Relaxed structures from a DFT study of ScCp adsorbed on Al/Sc-terminated Al3Sc(111) precovered with 6.9 Sc per nm²

They can include metastable forms and reference structures, such as a clean host or a free molecule. Learned potentials proposed many of the starting structures, and made any amorphous part.

A slab (Al48C5H5Sc25), relaxed in rev-vdW-DF2 with the first 32 atoms held:
83
Lattice="11.5808 0 0 -5.7904 10.0292 0 0 0 25" pbc="T T F"
Sc 0 0 6
Al 2.895 0 6
Sc 5.79 0 6
Al 8.686 0 6
Al -1.448 2.507 6
Al 1.448 2.507 6
Al 4.343 2.507 6
Al 7.238 2.507 6
Sc -2.895 5.015 6
Al 0 5.015 6
Sc 2.895 5.015 6
Al 5.79 5.015 6
Al -4.343 7.522 6
Al -1.448 7.522 6
Al 1.448 7.522 6
Al 4.343 7.522 6
Al 1.448 0.836 8.364
Al 4.343 0.836 8.364
Al 7.238 0.836 8.364
Al 10.133 0.836 8.364
Sc 0 3.343 8.364
Al 2.895 3.343 8.364
Sc 5.79 3.343 8.364
Al 8.686 3.343 8.364
Al -1.448 5.85 8.364
Al 1.448 5.85 8.364
Al 4.343 5.85 8.364
Al 7.238 5.85 8.364
Sc -2.895 8.358 8.364
Al 0 8.358 8.364
Sc 2.895 8.358 8.364
Al 5.79 8.358 8.364
Sc 2.895 1.673 10.718
Al 5.787 1.694 10.737
Sc 8.675 1.669 10.719
Sc -0.005 6.695 10.708
Sc 5.785 6.688 10.722
Al -1.471 9.186 10.719
Al 1.455 9.189 10.722
Al -0.004 1.67 10.78
Al -1.465 4.189 10.782
Al 1.453 4.187 10.79
Al 4.318 4.197 10.779
Al 7.25 4.192 10.787
Al -2.909 6.66 10.772
Al 2.899 6.661 10.775
Al -4.372 9.203 10.766
Al 4.355 9.201 10.777
Al -1.504 7.543 13.026
Al 1.484 7.55 13.029
Al -2.904 9.989 13.049
Sc -0.019 10.009 13.033
Al -1.426 2.53 13.066
Al 1.418 2.527 13.072
Al 4.384 2.52 13.072
Al 7.194 2.511 13.091
Al 5.786 4.945 13.069
Al -0.006 5.002 13.073
Al -4.287 7.559 13.067
Al 4.279 7.558 13.068
Al 2.873 9.991 13.075
Sc 8.667 5.019 13.448
Sc 5.778 10.021 13.364
Sc 2.904 5.026 13.463
Sc 5.79 6.698 15.249
Sc 2.911 1.643 15.335
Sc -0.014 3.338 15.324
Sc -0.009 6.81 15.311
Sc 8.724 1.671 15.365
Sc 5.772 3.309 15.407
Sc -2.797 8.396 15.372
Sc 2.79 8.352 15.383
Sc 5.821 0.075 15.948
H 10.504 0.635 16.791
C -0.668 1.631 17.02
H 1.49 1.103 17.222
C 0.729 1.901 17.186
C -1.384 2.813 17.349
H 9.108 2.938 17.448
C 0.859 3.236 17.672
C -0.434 3.811 17.73
H 1.789 3.732 17.941
H -0.68 4.816 18.067

A slab (Al48C5H5Sc25, net moment 0.8 μB), relaxed in rev-vdW-DF2 with the first 32 atoms held:
83
Lattice="11.5808 0 0 -5.7904 10.0292 0 0 0 25" pbc="T T F"
Sc 0 0 6
Al 2.895 0 6
Sc 5.79 0 6
Al 8.686 0 6
Al -1.448 2.507 6
Al 1.448 2.507 6
Al 4.343 2.507 6
Al 7.238 2.507 6
Sc -2.895 5.015 6
Al 0 5.015 6
Sc 2.895 5.015 6
Al 5.79 5.015 6
Al -4.343 7.522 6
Al -1.448 7.522 6
Al 1.448 7.522 6
Al 4.343 7.522 6
Al 1.448 0.836 8.364
Al 4.343 0.836 8.364
Al 7.238 0.836 8.364
Al 10.133 0.836 8.364
Sc 0 3.343 8.364
Al 2.895 3.343 8.364
Sc 5.79 3.343 8.364
Al 8.686 3.343 8.364
Al -1.448 5.85 8.364
Al 1.448 5.85 8.364
Al 4.343 5.85 8.364
Al 7.238 5.85 8.364
Sc -2.895 8.358 8.364
Al 0 8.358 8.364
Sc 2.895 8.358 8.364
Al 5.79 8.358 8.364
Sc 2.894 1.674 10.717
Al 5.786 1.694 10.733
Sc 8.674 1.672 10.717
Sc -0.005 6.695 10.713
Sc 5.784 6.689 10.72
Al -1.47 9.187 10.723
Al 1.455 9.19 10.723
Al -0.005 1.667 10.781
Al -1.465 4.19 10.782
Al 1.452 4.188 10.789
Al 4.317 4.199 10.776
Al 7.25 4.196 10.782
Al -2.908 6.663 10.775
Al 2.897 6.663 10.777
Al -4.372 9.205 10.77
Al 4.357 9.203 10.777
Al -1.501 7.549 13.036
Al 1.484 7.554 13.038
Sc -0.012 10.019 13.039
Al -1.427 2.53 13.066
Al 1.414 2.528 13.068
Al 4.38 2.524 13.066
Al 7.187 2.523 13.07
Al 5.783 4.949 13.066
Al -0.008 4.998 13.083
Al -4.288 7.562 13.065
Al 4.277 7.559 13.067
Al -2.9 9.993 13.054
Al 2.877 9.992 13.059
Sc 2.9 5.026 13.447
Sc 8.664 5.023 13.446
Sc 5.778 10.02 13.396
Sc 5.787 6.697 15.247
Sc 2.906 1.663 15.336
Sc 8.679 1.671 15.339
Sc -0.01 3.321 15.326
Sc -0.008 6.798 15.318
Sc 5.779 3.298 15.395
Sc -2.816 8.402 15.378
Sc 2.807 8.392 15.385
Sc 5.799 0.059 15.957
H -0.09 0.641 17.176
C -0.063 1.723 17.297
C 1.11 2.523 17.396
C -1.191 2.585 17.384
H 2.123 2.139 17.589
H 9.353 2.263 17.575
C -0.709 3.914 17.64
C 0.699 3.875 17.651
H 1.371 4.713 17.829
H -1.338 4.786 17.814

A slab (Al48C5H5Sc25, net moment 0.1 μB), relaxed in rev-vdW-DF2 with the first 32 atoms held:
83
Lattice="11.5808 0 0 -5.7904 10.0292 0 0 0 25" pbc="T T F"
Sc 0 0 6
Al 2.895 0 6
Sc 5.79 0 6
Al 8.686 0 6
Al -1.448 2.507 6
Al 1.448 2.507 6
Al 4.343 2.507 6
Al 7.238 2.507 6
Sc -2.895 5.015 6
Al 0 5.015 6
Sc 2.895 5.015 6
Al 5.79 5.015 6
Al -4.343 7.522 6
Al -1.448 7.522 6
Al 1.448 7.522 6
Al 4.343 7.522 6
Al 1.448 0.836 8.364
Al 4.343 0.836 8.364
Al 7.238 0.836 8.364
Al 10.133 0.836 8.364
Sc 0 3.343 8.364
Al 2.895 3.343 8.364
Sc 5.79 3.343 8.364
Al 8.686 3.343 8.364
Al -1.448 5.85 8.364
Al 1.448 5.85 8.364
Al 4.343 5.85 8.364
Al 7.238 5.85 8.364
Sc -2.895 8.358 8.364
Al 0 8.358 8.364
Sc 2.895 8.358 8.364
Al 5.79 8.358 8.364
Sc 2.894 1.672 10.709
Al 5.787 1.695 10.723
Sc 8.674 1.67 10.719
Sc -0.003 6.696 10.718
Sc 5.783 6.69 10.722
Al -1.47 9.184 10.719
Al 1.457 9.189 10.735
Al -0.004 1.664 10.787
Al -1.461 4.186 10.775
Al 1.454 4.187 10.789
Al 4.315 4.205 10.768
Al 7.248 4.194 10.775
Al -2.905 6.667 10.771
Al 2.894 6.668 10.786
Al -4.38 9.204 10.767
Al 4.356 9.205 10.787
Sc 5.754 0.011 13.026
Al 4.377 2.54 13.028
Al -2.91 9.979 13.025
Al -1.425 2.527 13.065
Al 1.43 2.519 13.073
Al 7.191 2.523 13.071
Al 5.783 4.947 13.062
Al -0.005 4.988 13.071
Al -1.491 7.547 13.051
Al -4.287 7.563 13.064
Al 1.469 7.568 13.076
Al 4.278 7.563 13.072
Al 2.862 10 13.093
Sc 8.667 5.022 13.378
Sc 5.774 10.023 13.444
Sc 2.898 5.036 13.457
Sc 5.801 6.684 15.246
Sc 2.999 1.606 15.308
Sc -0.018 3.341 15.318
Sc -0.02 6.708 15.34
Sc 8.699 1.712 15.363
Sc 5.735 3.264 15.378
Sc -2.824 8.431 15.372
Sc 2.858 8.368 15.41
Sc 0.085 10.01 15.937
H 8.772 3.8 16.922
C -1.742 3.62 17.108
C -0.765 4.657 17.264
H 10.011 1.385 17.441
C -1.103 2.377 17.354
H -1.03 5.723 17.351
C 0.264 2.642 17.686
C 0.457 4.044 17.672
H 1.382 4.563 17.915
H 0.997 1.889 17.971

A slab (Al48C5H5Sc25, net moment 0.7 μB), relaxed in rev-vdW-DF2 with the first 32 atoms held:
83
Lattice="11.5808 0 0 -5.7904 10.0292 0 0 0 25" pbc="T T F"
Sc 0 0 6
Al 2.895 0 6
Sc 5.79 0 6
Al 8.686 0 6
Al -1.448 2.507 6
Al 1.448 2.507 6
Al 4.343 2.507 6
Al 7.238 2.507 6
Sc -2.895 5.015 6
Al 0 5.015 6
Sc 2.895 5.015 6
Al 5.79 5.015 6
Al -4.343 7.522 6
Al -1.448 7.522 6
Al 1.448 7.522 6
Al 4.343 7.522 6
Al 1.448 0.836 8.364
Al 4.343 0.836 8.364
Al 7.238 0.836 8.364
Al 10.133 0.836 8.364
Sc 0 3.343 8.364
Al 2.895 3.343 8.364
Sc 5.79 3.343 8.364
Al 8.686 3.343 8.364
Al -1.448 5.85 8.364
Al 1.448 5.85 8.364
Al 4.343 5.85 8.364
Al 7.238 5.85 8.364
Sc -2.895 8.358 8.364
Al 0 8.358 8.364
Sc 2.895 8.358 8.364
Al 5.79 8.358 8.364
Sc 2.894 1.674 10.717
Al 5.786 1.694 10.733
Sc 8.674 1.672 10.717
Sc -0.005 6.695 10.713
Sc 5.784 6.689 10.72
Al -1.47 9.187 10.723
Al 1.455 9.19 10.723
Al -0.005 1.667 10.781
Al -1.465 4.19 10.782
Al 1.452 4.188 10.789
Al 4.317 4.199 10.776
Al 7.25 4.196 10.782
Al -2.908 6.663 10.775
Al 2.897 6.663 10.776
Al -4.373 9.205 10.769
Al 4.357 9.203 10.777
Al -1.501 7.549 13.036
Al 1.484 7.554 13.038
Sc -0.013 10.019 13.038
Al -1.428 2.531 13.065
Al 1.414 2.528 13.068
Al 4.38 2.525 13.066
Al 7.188 2.522 13.071
Al 5.783 4.949 13.066
Al -0.008 4.998 13.082
Al -4.288 7.562 13.065
Al 4.277 7.559 13.067
Al -2.901 9.993 13.053
Al 2.877 9.992 13.06
Sc 2.901 5.026 13.447
Sc 8.665 5.022 13.445
Sc 5.777 10.02 13.395
Sc 5.787 6.697 15.247
Sc 2.908 1.662 15.336
Sc 8.681 1.673 15.341
Sc -0.012 3.323 15.326
Sc -0.008 6.798 15.318
Sc 5.779 3.298 15.396
Sc -2.815 8.403 15.378
Sc 2.807 8.39 15.385
Sc 5.802 0.061 15.957
H -0.242 0.642 17.162
C -0.158 1.721 17.287
C 1.059 2.454 17.389
C -1.235 2.644 17.383
H 2.045 2.003 17.582
H 9.289 2.39 17.562
C -0.678 3.943 17.64
C 0.726 3.823 17.655
H 1.443 4.622 17.837
H -1.257 4.847 17.822

A slab (Al48C5H5Sc25, net moment 0.7 μB), relaxed in rev-vdW-DF2 with the first 32 atoms held:
83
Lattice="11.5808 0 0 -5.7904 10.0292 0 0 0 25" pbc="T T F"
Sc 0 0 6
Al 2.895 0 6
Sc 5.79 0 6
Al 8.686 0 6
Al -1.448 2.507 6
Al 1.448 2.507 6
Al 4.343 2.507 6
Al 7.238 2.507 6
Sc -2.895 5.015 6
Al 0 5.015 6
Sc 2.895 5.015 6
Al 5.79 5.015 6
Al -4.343 7.522 6
Al -1.448 7.522 6
Al 1.448 7.522 6
Al 4.343 7.522 6
Al 1.448 0.836 8.364
Al 4.343 0.836 8.364
Al 7.238 0.836 8.364
Al 10.133 0.836 8.364
Sc 0 3.343 8.364
Al 2.895 3.343 8.364
Sc 5.79 3.343 8.364
Al 8.686 3.343 8.364
Al -1.448 5.85 8.364
Al 1.448 5.85 8.364
Al 4.343 5.85 8.364
Al 7.238 5.85 8.364
Sc -2.895 8.358 8.364
Al 0 8.358 8.364
Sc 2.895 8.358 8.364
Al 5.79 8.358 8.364
Sc 8.686 1.648 10.69
Sc 2.902 1.688 10.746
Al 5.789 1.708 10.714
Sc -0.011 6.702 10.707
Sc 5.784 6.698 10.722
Al -1.478 9.19 10.725
Al 1.451 9.178 10.723
Al 0.011 1.672 10.801
Al -1.474 4.19 10.783
Al 1.447 4.182 10.81
Al 4.33 4.205 10.792
Al 7.266 4.207 10.761
Al -2.907 6.663 10.799
Al 2.888 6.663 10.784
Al -4.366 9.206 10.785
Al 4.37 9.196 10.777
Sc 5.775 0.031 13.006
Al -1.419 2.5 13.036
Al 7.228 2.526 12.962
Al -0.008 4.979 13.039
Al 2.867 9.943 13.039
Al 4.454 2.587 13.096
Al 5.843 4.976 13.074
Al -4.276 7.524 13.097
Al 1.404 7.535 13.107
Al 4.258 7.547 13.067
Al -1.522 7.556 13.079
Al -2.898 10.028 13.061
Al 1.402 2.541 13.165
Sc 2.897 5.038 13.44
Sc 5.779 9.995 13.441
Sc 8.714 4.932 13.836
Sc 8.653 1.65 15.274
Sc 3.061 1.714 15.341
Sc 5.712 6.716 15.282
Sc 6.191 3.398 15.42
Sc -0.277 3.456 15.419
Sc -0.192 6.577 15.392
Sc 2.816 8.316 15.394
Sc -2.921 8.536 15.397
Sc -0.004 9.96 15.892
H -2.731 6.08 15.977
C -2.183 5.103 16.068
C 8.453 3.909 16.251
H 7.559 4.225 16.923
C 9.424 2.96 16.97
C -1.063 5.022 17.057
H 9.037 2.043 17.474
C -1.123 3.717 17.618
H -0.669 5.888 17.627
H -0.472 3.339 18.407
